DFT results

Within rev-vdW-DF2, the CH2CHCHCH2 + O → CH2CHCCH2 + OH reaction with all species adsorbed on Mo(110) (remark: this method missed its lab check) is found to have an activation energy relative to the separately adsorbed reactants of 1.38 eV. Within r2SCAN+rVV10//rev-vdW-DF2, the reaction AlH(CH3)2Cl* + TaCl4* → Ta(CH3)Cl4* + AlH(CH3)Cl* on Al-terminated Al3Ta(110) (remark: the same calculation in rev-vdW-DF2 missed its lab check; the program warned about an electronic state; the saddle is only one stage's, and another may be higher; the barrier may be too low, as DFT didn't follow the whole path; DFT didn't follow the whole path) is found to have an activation energy relative to the separately adsorbed reactants of 1.90 eV. Within RPBE//rev-vdW-DF2, the step from cyclo[C(CH2)CCCCHCH]* and O* (initial state) to cyclo[C(CH)CCCCHCH]* and OH* (final state) on the Ru(10-15) facet is found to have an activation energy relative to the separately adsorbed reactants of 1.61 eV. the C2H5 + O → CH3CH + OH reaction with all species adsorbed on Rh(211) was studied in RPBE//rev-vdW-DF2, where its activation energy relative to the separately adsorbed reactants equals 1.57 eV. Within rev-vdW-DF2, the elementary step acac* + O* → CH3C(O)CC(CH3)O* + OH* on the (211) surface of iridium (acac: acetylacetonate) (remark: this method missed its lab check; a much lower path may exist) is found to have an activation energy relative to the separately adsorbed reactants of 1.92 eV. Within rev-vdW-DF2, the reaction Sc(CH3CH(CH2)CH3)I2* + H* → ScI2* + CH3CH(CH3)CH3* on Al/Sc-terminated Al3Sc(111) (remark: this method missed its lab check; the saddle is only one stage's, and another may be higher; DFT didn't follow the whole path) is found to have an activation energy relative to the separately adsorbed reactants of 0.77 eV. the reaction N(CH3)2* + HI* → HN(CH3)2* + I* on W(110) was studied in rev-vdW-DF2 (remark: this method missed its lab check), where its activation energy relative to the separately adsorbed reactants equals 0.45 eV. the surface reaction TiI4* + AlH2* → AlH2I* + TiI3* on the Al-terminated γ-TiAl(110) surface was studied in r2SCAN+rVV10//rev-vdW-DF2 (remark: the same calculation in rev-vdW-DF2 missed its lab check; the energy of spin polarization is rev-vdW-DF2's; an adsorbed state has a lower form, perhaps behind a barrier; the path may rise further; only an estimate, as no saddle converged; the slab's lower magnetic state isn't used; the top lies below the separated reactants or products), where its activation energy relative to the separately adsorbed reactants equals -0.02 eV. the reaction NiCl2* + SiCl3* → NiCl* + SiCl4* on the Ni/Si-terminated NiSi(111) surface was studied in r2SCAN+rVV10//rev-vdW-DF2 (remark: the same calculation in rev-vdW-DF2 missed its lab check; a lower minimum lies just before the saddle; further bonds break past the saddle; the top lies below the separated reactants or products), where its activation energy relative to the separately adsorbed reactants equals 0.50 eV. the reaction NH3* + Br* → NH2* + HBr* on Al-terminated Al3Ti(110) was studied in RPBE//rev-vdW-DF2 (remark: a lower path, on which other bonds change too, may exist; a lower minimum lies just before the saddle), where its activation energy relative to the separately adsorbed reactants equals 1.49 eV. the reaction NH3* + Cl* → NH2* + HCl* on Si-terminated tetragonal MoSi2(112) was studied in rev-vdW-DF2 (remark: this method missed its lab check; a lower minimum lies just before the saddle), where its activation energy relative to the separately adsorbed reactants equals 1.20 eV. the reaction 2 NH* → NH2* + N* on N/Ti-terminated TiN(100) was studied in rev-vdW-DF2 (remark: this method missed its lab check), where its activation energy relative to the separately adsorbed reactants equals 1.02 eV. the reaction RhCl(PF3)2* + AlCl3* → Rh(PF3)2* + AlCl4* on the Al/Rh-terminated RhAl(110) surface was studied in RPBE//rev-vdW-DF2 (remark: only an estimate, as no saddle converged; further bonds break past the saddle), where its activation energy relative to the separately adsorbed reactants equals 1.09 eV. the step in which adsorbed WCl5 and adsorbed SiH3 react to give adsorbed WCl4 and adsorbed SiH3Cl on Si-terminated tetragonal WSi2(112) was studied in RPBE//rev-vdW-DF2 (remark: the saddle is mainly another motion than the bond's breaking; a reactant or product has no intact minimum; further bonds break past the saddle), where its activation energy relative to the separately adsorbed reactants equals 0.65 eV. the reaction Ta(Cp)* + H* → Ta* + CpH* on Si-terminated TaSi2(10-12) was studied in rev-vdW-DF2 (remark: this method missed its lab check; the saddle is only one stage's, and another may be higher; DFT didn't follow the whole path), where its activation energy relative to the separately adsorbed reactants equals 3.99 eV. Within RPBE//rev-vdW-DF2, the reaction Cu(P(CH3)3)(Cp)* + H* → Cu(P(CH3)3)* + CpH* on Al-terminated θ-CuAl2(001) (remark: only an estimate, as no saddle converged) is found to have an activation energy relative to the separately adsorbed reactants of 0.32 eV.